Formula & Symmetry & Functional & Remark & Magnetic moment [μB/atom] \\
\hline
triclinic Ca$_4$TiSn$_3$Si$_4$O$_{20}$ & P$\bar{1}$, no. 2 & PBE0 & - & 0.00 \\
orthorhombic YTa$_2$N$_4$ & Cmcm, no. 63 & r²SCAN & - & 0.00 \\
cubic Cu$_3$HfTe$_4$ & P$\bar{4}$3m, no. 215 & rev-vdW-DF2 & - & 0.00 \\
rhombohedral Nb$_3$Mo$_3$Ge$_2$ & R32, no. 155 & r²SCAN & - & 0.00 \\
HoBiS3 & R3c & r²SCAN & 4f moments left out & 0.00 \\
orthorhombic Zr$_2$Co$_3$Ge$_4$ & Cmce, no. 64 & r²SCAN & - & 0.00 \\
monoclinic Rb$_2$SiS$_3$ & C2/m, no. 12 & r2SCAN+rVV10 & - & 0.00 \\
orthorhombic perovskite yttrium indate & - & HSE06 & - & 0.00 \\
orthorhombic PbZn$_2$O$_4$ & Imma, no. 74 & HSE06 & - & 0.00 \\
rhombohedral Mn$_3$MoO$_6$ & R$\bar{3}$, no. 148 & r2SCAN+U & - & 0.50 \\
tetragonal HgBeSe$_2$ & I$\bar{4}$2d, no. 122 & r2SCANh & - & 0.00 \\
tetragonal Mg$_5$Au$_4$Bi & P4/mmm, no. 123 & r²SCAN & - & 0.00 \\
rhombohedral YAlCO & R$\bar{3}$m, no. 166 & HSE06 & - & 0.00 \\
hexagonal SrPd$_4$Ga$_6$ & P$\bar{6}$m2, no. 187 & r²SCAN & - & 0.00 \\
monoclinic TiVMoSe$_4$ & Cm, no. 8 & r²SCAN & - & 0.00 \\
monoclinic Ba$_2$Sn$_3$O$_8$ & P2$_1$/m, no. 11 & r2SCAN0 & - & 0.00 \\